Calculated properties

crystal  case  method  remark  result
a free-standing (101) film of 8 cation layers cut from polar orthorhombic (Pca21) HfO2  polar axis c, with 1 × (O replaced by 2 F) on each face per 36 Å² cell  r²SCAN+rVV10  not checked against measurements; it may have no barrier to the lower form; only metastable  vacuum level at the polarization's positive face minus that at its negative face -2.34 eV; change in ionisation energy from the bare film (from the bulk band edge, mean of both faces) 1.84 eV
isolated slab with 5 metal-atom layers built from bulk ferroelectric Pca21 ZrO₂ in the (011) orientation  polar along c, both faces bare  r²SCAN on r²SCAN+rVV10 geometries  not checked against measurements; it may have no barrier to the lower form; only metastable  vacuum level at the polarization's positive face minus that at its negative face -1.32 eV